First-principles data

Within DFT (r2SCAN), Mg₂CoH₅ (dimagnesium cobalt pentahydride) (P4/nmm, no. 129) (remark: without LO-TO splitting) is found to have a top optical phonon of 1971 cm⁻¹.
Within DFT (r2SCAN), Ge1 O5 Sr1 Zr1 (C2/c, no. 15) (remark: without LO-TO splitting) is found to have a top optical phonon of 856 cm⁻¹.
Co1 F6 Rb2 (Fm3̄m, no. 225) was studied in r2SCAN+U (remark: without LO-TO splitting), where its top optical phonon equals 641 cm⁻¹.
Cl3 N1 Pr2 (Ibam, no. 72) was studied in DFT (r2SCAN) (remark: has imaginary modes; without LO-TO splitting), where its top optical phonon equals 611 cm⁻¹.
Within r2SCAN+rVV10, Ca2 S5 Sb2 (P2₁/c, no. 14) (remark: without LO-TO splitting) is found to have a top optical phonon of 351 cm⁻¹.
Within DFT (r2SCAN), Ba1 Ir1 O6 Ti1 (P312, no. 149) (remark: without LO-TO splitting) is found to have a top optical phonon of 714 cm⁻¹.
Al2 O6 Si1 Zn1 (C2/c, no. 15) was studied in DFT (r2SCAN) (remark: without LO-TO splitting), where its top optical phonon equals 1145 cm⁻¹.
Within r2SCAN+U, Al1 Bi2 Fe1 O6 (R3, no. 146) (remark: without LO-TO splitting) is found to have a top optical phonon of 707 cm⁻¹.